Calculated properties

compound & system & theory & remark & result \\
\hline
CH$_{2}$C(C)C(C)CH$_{2}$ on Al/Ru-terminated RuAl(110) & - & rev-vdW-DF2 & this method missed its lab check & reaction energy of formation from gaseous CH$_{4}$ and gaseous H$_{2}$ 6.42 eV \\
CH$_{2}$C(C)CH$_{2}$ on the (001) face of Al/Cu-terminated η2-CuAl in the b < c < a setting & - & r2SCAN+rVV10//rev-vdW-DF2 & the same calculation in rev-vdW-DF2 missed its lab check & reaction energy of formation from gaseous CH$_{4}$ and gaseous H$_{2}$ 4.80 eV \\
near-interface V_Si in a SiO$_{2}$/Si$_{0.75}$Ge$_{0.25}$(001) stack (Si$_{0.75}$Ge$_{0.25}$ strained to Si) & 3.5 Å from interface 1 on the Si$_{0.75}$Ge$_{0.25}$ side, 1×Ge + 3×Si neighbours, ε$_{F}$ at the Si$_{0.75}$Ge$_{0.25}$ VBM, vs. Si & HSE06 & one site in one model; a nearby site is lower; a lower state of another sort isn't counted; includes a wider rearrangement of the stack; not checked against measurements & defect formation energy E$_{f}$ for q = 0 3.94 eV \\
RhO(CH$_{2}$CHCH$_{2}$) adsorbed on the Rh (100) facet & - & optB88-vdW//rev-vdW-DF2 & the same calculation in rev-vdW-DF2 missed its lab check & ΔE$_{form}$ (ref. Rh(s), CH$_{4}$(g), H$_{2}$O(g), H$_{2}$(g)) 2.65 eV \\
CFO adsorbed on Ir(100) & - & RPBE//rev-vdW-DF2 & the same calculation in rev-vdW-DF2 missed its lab check & formation energy relative to H$_{2}$O(g), CH$_{4}$(g), HF(g) and H$_{2}$(g) 1.97 eV \\
SiH$_{2}$Cl on Ni/Si-terminated NiSi(111) with 8.6 preadsorbed CO per nm² & lateral cell area: 1.16 nm² & optB88-vdW//rev-vdW-DF2 & the same calculation in rev-vdW-DF2 missed its lab check on clean surfaces; the layer rearranges into a higher form than its reference, and a lower one may exist & E$_{form}$ (ref. SiH$_{4}$(g), HCl(g), H$_{2}$(g)) -1.17 eV; ΔE$_{ads}$ relative to the clean surface (positive = weaker adsorption) 0.66 eV \\